1. gas-phase ligand exchange Cu(P(CH3)3)(acac) + Zn(C2H5)2 → Cu(P(CH3)3)(C2H5) + Zn(C2H5)(acac), acac: acetylacetonate: ωB97X-D3(BJ) Cu–O bond distance (reacting bond, first reactant) 1.99 Å, Cu-O Mayer BO (reacting bond, reactant 1) 0.83, Cu Hirshfeld charge (first reactant) 0.29 e, Zn–C bond length (reacting bond, second reactant) 1.96 Å, second-reactant Mayer bond order for the Zn–C bond that undergoes reaction 0.97, charge on the zinc centre in the second reactant by Hirshfeld partitioning 0.48 e
2. reactant complex of the gas-phase ligand exchange Cu(dmap)2 + SiH3N(CH3)2 → Cu(N(CH3)2)(dmap) + SiH3OCH(CH2N(CH3)2)(CH3), doublet; dmap: 1-dimethylamino-2-propoxide: ωB97X-D3(BJ) scissile Cu–O bond distance 1.91 Å, Mayer bond order for the copper–oxygen bond that undergoes cleavage in the reaction 0.95, scissile Si–N bond distance 1.77 Å, Mayer bond order for the silicon–nitrogen bond that undergoes cleavage in the reaction 0.91, Cu–N distance (bond formed in the reaction) 2.25 Å, Mayer bond index of the Cu-N bond that the reaction creates 0.23
3. reactant complex of the gas-phase ligand exchange Cu(acac)2 + AlI3 → Cu(acac)I + Al(acac)I2, doublet; acac: acetylacetonate: ωB97X-D3(BJ) scissile Cu–O bond distance 1.98 Å, Mayer bond order for the copper–oxygen bond that undergoes cleavage in the reaction 0.84, scissile Al–I bond distance 2.51 Å, Mayer bond order for the aluminum–iodine bond that undergoes cleavage in the reaction 0.98, Cu–I distance (bond formed in the reaction) 2.93 Å, Mayer bond index of the Cu-I bond that the reaction creates 0.25